Computed values

1. h-boron nitride, interstitial P (Pᵢ): r2SCAN+rVV10 Bader charge of the P atom in charge state +3 1.91 e, Bader charge of the P atom in charge state +2 1.17 e, Bader charge of the P atom in charge state +1 0.54 e, Bader charge of the P atom in charge state 0 0.12 e, Bader charge of the P atom in charge state -1 -0.23 e, Bader charge of the P atom in charge state -2 -0.68 e